Calculated properties

Task: estimate the r2SCAN+U result for CrIrO6Sn (#102).
Answer: mean on site force constant (Cr) 337 N/m, mean on site force constant (Sn) 389 N/m, mean on site force constant (Ir) 695 N/m and mean on site force constant (O) 257 N/m

Q: What does r2SCAN give for ordered CuBSe0.5S1.5 (#5)?
A: The mean on site force constant (Cu) is 85 N/m, the mean on site force constant (B) is 205 N/m, the mean on site force constant (Se) is 217 N/m and the mean on site force constant (S) is 226 N/m.

Task: estimate the r2SCAN result for cubic BaF2.
Answer: mean on site force constant (Ba) 115 N/m and mean on site force constant (F) 56 N/m

Q: What does r2SCAN give for BBe2F2O3Tl (#155)?
A: The mean on site force constant (Tl) is 29 N/m, the mean on site force constant (Be) is 284 N/m, the mean on site force constant (B) is 682 N/m, the mean on site force constant (O) is 421 N/m and the mean on site force constant (F) is 114 N/m.

Task: estimate the r2SCAN result for Cs2HfF6 (P-3m1).
Answer: mean on site force constant (Cs) 34 N/m, mean on site force constant (Hf) 499 N/m and mean on site force constant (F) 108 N/m

Task: estimate the r2SCAN+rVV10 result for beta-GeS2 (P21/c).
Answer: mean on site force constant (Ge) 272 N/m and mean on site force constant (S) 156 N/m

Q: What does r2SCAN+rVV10 give for Sr4SbNTe (Cmcm)?
A: The mean on site force constant (Sr) is 74 N/m, the mean on site force constant (Sb) is 65 N/m, the mean on site force constant (N) is 101 N/m and the mean on site force constant (Te) is 55 N/m.

Task: estimate the r2SCAN result for Ca2O8Pd3 (#166).
Answer: mean on site force constant (Ca) 149 N/m, mean on site force constant (Pd) 586 N/m and mean on site force constant (O) 220 N/m